DFT results

## EuIBr (Pnma, #62)
r²SCAN+rVV10 results
r.m.s. amplitude of vibration of bromine parallel to the a axis at 298 K: 0.115 Å
root mean square displacement (RMSD) of Br along the crystallographic b axis at 298 K: 0.120 Å
root-mean-square displacement of bromine along the c axis at 298 K: 0.116 Å

## AgCuF3 (P-1, #2)
DFT (r2SCAN) results
r.m.s. amplitude of vibration of fluorine parallel to the a axis at 298 K: 0.149 Å
root mean square displacement (RMSD) of F along the crystallographic b axis at 298 K: 0.141 Å
root-mean-square displacement of fluorine along the c axis at 298 K: 0.152 Å

## Rb3Se2S (P-62m, #189)
r²SCAN+rVV10 results
root-mean-square displacement of rubidium along the c axis at 298 K: 0.173 Å
√⟨u_⊥c²⟩ of Rb at 298 K: 0.156 Å
root-mean-square displacement of selenium along the c axis at 298 K: 0.149 Å
√⟨u_⊥c²⟩ of Se at 298 K: 0.165 Å
root-mean-square displacement of sulfur along the c axis at 298 K: 0.151 Å
√⟨u_⊥c²⟩ of S at 298 K: 0.163 Å

## Cu4P3Se4 (P-1, #2)
DFT (r2SCAN) results
r.m.s. amplitude of vibration of selenium parallel to the a axis at 298 K: 0.110 Å
root mean square displacement (RMSD) of Se along the crystallographic b axis at 298 K: 0.102 Å
root-mean-square displacement of selenium along the c axis at 298 K: 0.108 Å

## strontium zirconium trioxide (Pnma, #62)
DFT (r2SCAN) results
r.m.s. amplitude of vibration of strontium parallel to the a axis at 298 K: 0.089 Å
root mean square displacement (RMSD) of Sr along the crystallographic b axis at 298 K: 0.086 Å
root-mean-square displacement of strontium along the c axis at 298 K: 0.083 Å
r.m.s. amplitude of vibration of zirconium parallel to the a axis at 298 K: 0.057 Å
root mean square displacement (RMSD) of Zr along the crystallographic b axis at 298 K: 0.058 Å
root-mean-square displacement of zirconium along the c axis at 298 K: 0.058 Å

## MgIrTaO6 (P4_2nm, #102)
DFT (r2SCAN) results
root-mean-square displacement of magnesium along the c axis at 298 K: 0.065 Å
√⟨u_⊥c²⟩ of Mg at 298 K: 0.074 Å
root-mean-square displacement of iridium along the c axis at 298 K: 0.048 Å
√⟨u_⊥c²⟩ of Ir at 298 K: 0.051 Å
root-mean-square displacement of tantalum along the c axis at 298 K: 0.063 Å
√⟨u_⊥c²⟩ of Ta at 298 K: 0.060 Å

## LaBS3 (P2_1/m, #11)
DFT (r2SCAN) results
r.m.s. amplitude of vibration of sulfur parallel to the a axis at 298 K: 0.111 Å
root mean square displacement (RMSD) of S along the crystallographic b axis at 298 K: 0.114 Å
root-mean-square displacement of sulfur along the c axis at 298 K: 0.146 Å

## SrMg3(CO3)4 (R32, #155)
DFT (r2SCAN) results
root-mean-square displacement of oxygen along the c axis at 298 K: 0.113 Å
√⟨u_⊥c²⟩ of O at 298 K: 0.093 Å

## Mn2ScInO6 (R3, #146)
r²SCAN+U results
root-mean-square displacement of manganese along the c axis at 298 K: 0.068 Å
√⟨u_⊥c²⟩ of Mn at 298 K: 0.063 Å
root-mean-square displacement of scandium along the c axis at 298 K: 0.070 Å
√⟨u_⊥c²⟩ of Sc at 298 K: 0.063 Å
root-mean-square displacement of indium along the c axis at 298 K: 0.067 Å
√⟨u_⊥c²⟩ of In at 298 K: 0.063 Å

## MnAuO3 (P2_1/m, #11)
r²SCAN+U results
r.m.s. amplitude of vibration of manganese parallel to the a axis at 298 K: 0.079 Å
root mean square displacement (RMSD) of Mn along the crystallographic b axis at 298 K: 0.063 Å
root-mean-square displacement of manganese along the c axis at 298 K: 0.074 Å
r.m.s. amplitude of vibration of gold parallel to the a axis at 298 K: 0.073 Å
root mean square displacement (RMSD) of Au along the crystallographic b axis at 298 K: 0.059 Å
root-mean-square displacement of gold along the c axis at 298 K: 0.071 Å

## Ba2ZnS3 (Pnma, #62)
r²SCAN+rVV10 results
r.m.s. amplitude of vibration of barium parallel to the a axis at 298 K: 0.103 Å
root mean square displacement (RMSD) of Ba along the crystallographic b axis at 298 K: 0.092 Å
root-mean-square displacement of barium along the c axis at 298 K: 0.098 Å
r.m.s. amplitude of vibration of zinc parallel to the a axis at 298 K: 0.099 Å
root mean square displacement (RMSD) of Zn along the crystallographic b axis at 298 K: 0.110 Å
root-mean-square displacement of zinc along the c axis at 298 K: 0.098 Å

## HfAu3 (Pmmn, #59)
DFT (r2SCAN) results
r.m.s. amplitude of vibration of hafnium parallel to the a axis at 298 K: 0.073 Å
root mean square displacement (RMSD) of Hf along the crystallographic b axis at 298 K: 0.080 Å
root-mean-square displacement of hafnium along the c axis at 298 K: 0.076 Å
r.m.s. amplitude of vibration of gold parallel to the a axis at 298 K: 0.080 Å
root mean square displacement (RMSD) of Au along the crystallographic b axis at 298 K: 0.091 Å
root-mean-square displacement of gold along the c axis at 298 K: 0.077 Å